First-principles data

Q: What does r²SCAN give for ZrV [P4/nmm]?
A: The shortest V–V distance is 2.66 angstrom and the nearest-neighbour Zr–V distance is 2.95 angstrom.

Task: estimate the r²SCAN result for cubic AuGaIn [#216].
Answer: ωp 7.62 eV, root mean square (RMS) electron velocity on the Fermi surface 12.6 ×10⁵ m/s and ρ0 × λ 11.1 ×10⁻¹⁶ Ω m²

Q: What does r²SCAN give for tetragonal GaSiY [#109]?
A: The elastic stiffness constant C11 is 136 GPa, the elastic stiffness constant C12 is 61.5 GPa, the elastic stiffness constant C13 is 62.9 GPa, the elastic stiffness constant C33 is 210 GPa, the elastic stiffness constant C44 is 62.3 GPa and the elastic stiffness constant C66 is 71.6 GPa.

Task: estimate the r²SCAN result for SrCa2RhO6 [P21/c].
Answer: antiferromagnetic-to-paramagnetic transition temperature 16 K, magnetic transition temperature from mean-field theory (MFT) 32 K, θCW -49 K, bandwidth of spin-wave excitations 7.0 meV, speed of the fastest magnons 5.2 km s⁻¹ and velocity of the slowest spin waves 0.85 km s⁻¹

Task: estimate the r²SCAN result for double perovskite FeMn2O6Sb.
Answer: mean local plus induced spin moment per Mn atom 4.92 Bohr magnetons and mean local plus induced spin moment per Fe atom 4.85 Bohr magnetons

Task: estimate the r²SCAN result for orthorhombic NSiV3 [#63].
Answer: nearest-neighbour V–N distance 1.97 angstrom and nearest-neighbour V–Si distance 2.46 angstrom

Task: estimate the r²SCAN result for La2O [P4/mmm].
Answer: CIE 1976 lightness 87, color coordinate a* -1, color parameter b* 5 and CIELAB chroma C* 5

Q: What does r²SCAN give for monoclinic Cu2La8Pd [#12]?
A: The Cu 3d electron count per atom (filled states) is 9.6 and the copper 3d band centre (filled states only, Fermi level at zero) is -3.23 eV.

Q: What does r2SCAN+U give for orthorhombic Ca2Cr2O5 [#46]?
A: The DOS effective mass md* of the conduction band is 5.5 m₀, the conduction band effective density of states Nc at 300 K is 3.2e+20 cm⁻³, the energy of the next same-spin conduction band above the lowest conduction band is 0.00 eV, the hole effective mass is 2.4 m₀, the density-of-states mass md* for holes is 7.0 m₀ and the NV (300 K) is 4.7e+20 cm⁻³.

Task: estimate the r²SCAN result for orthorhombic ZnSb [Pbca].
Answer: mean Bader basin volume V_Bader of Zn 17.5 Å³ and mean Bader basin volume V_Bader of Sb 31.4 Å³

Task: estimate the r²SCAN result for hexagonal Sn3SrTi [#194].
Answer: ρλ product along the least favorable axis 43.7 ×10⁻¹⁶ Ω m²

Task: estimate the r²SCAN result for tetragonal Al7La2Pd [#115].
Answer: abs. cross section per particle volume (small sphere in water, 400–700 nm) 14 μm²/μm³ and abs. cross section per particle volume (small sphere in water, 700–1350 nm) 3.4 μm²/μm³